## β-gallium(III) oxide (C2/m), substitutional C on the O site, charge -2, at a 4-fold site of O, Cs symmetry
RPBE at r2SCAN's lattice results
average C–Ga bond length over 2 bonds to the defect C: 1.891 Å